DFT results

| formula | case | method | remark | result |
|---|---|---|---|---|
| orthorhombic HfO<sub>2</sub>(100)/amorphous SiO<sub>2</sub> stack | Si atom (bonded to 4 O at 1.60 to 1.65 Å; 3.1 Å from the defect's centre; 1.7 Å into the amorphous SiO2 from the interface) at interstitial H (charge -1; 1.1 Å into the orthorhombic HfO2 from the interface) in a stack | PBEsol ΔSCF on HSE06 geometries | atoms' shifts narrowly missed their lab check; one small model of the interface; the frozen core made Si's shifts 12% too large in test molecules | defect-induced shift in the Si 2p binding energy of the same atom -0.30 eV; initial-state component of the Si 2p CLS vs. the same atom in the defect-free cell -0.30 eV; screening part of the defect-induced Si 2p core-level shift (same atom, with vs. without the defect) 0.00 eV |
| orthorhombic Hf0.5Zr0.5O2(100) on amorphous SiO2 | Si atom (bonded to 3 O at 1.60 to 1.63 Å and 1 Si at 2.38 Å; 1.4 Å from the defect's centre; 4.9 Å into the amorphous SiO2 from the interface) at an O vacancy (charge 0; 5.7 Å into the amorphous SiO2 from the interface) in a stack | r²SCAN ΔSCF on HSE06 geometries | atoms' shifts narrowly missed their lab check; one small model of the interface; the alloy is an ordered stand-in; the frozen core made Si's shifts 12% too large in test molecules | core-level shift (CLS) of Si 2p from its mean binding energy inside the pristine (defect-free) amorphous SiO<sub>2</sub> -1.03 eV |
| SiO<sub>2</sub>-covered Si(110) | Si atom (bonded to 1 O at 1.72 Å, 1 H at 1.73 Å and 3 Si at 2.32 to 2.36 Å; bonded to the added H; 1.2 Å into the Si from the interface) at interstitial H (charge -1; 2.6 Å into the Si from the interface) in a stack | PBEsol ΔSCF on HSE06 geometries | atoms' shifts narrowly missed their lab check; one small model of the interface; the frozen core made Si's shifts 12% too large in test molecules | Si 2p XPS chemical shift from the mean binding energy inside the defect-free silicon -0.19 eV; ΔE<sub>init</sub>(Si 2p) relative to the mean binding energy inside the defect-free Si -0.47 eV; screening contribution to the Si 2p binding-energy shift with respect to the average inside the silicon without the defect 0.28 eV |
| (001) silicon with HfO<sub>2</sub> over an interlayer of SiO<sub>2</sub> | Si atom (bonded to 3 O at 1.61 to 1.62 Å and 1 Si at 2.31 Å; bonded to the added O; 0.2 Å into the Si from the Si/SiO2 interface at the channel's upper face) at interstitial O (charge 0; 0.8 Å into the Si from the Si/SiO2 interface at the channel's upper face) in a stack | HSE06 ΔSCF | atoms' shifts narrowly missed their lab check; one small model of the interface; the frozen core made Si's shifts 12% too large in test molecules | defect-induced shift in the Si 2p binding energy of the same atom 0.45 eV |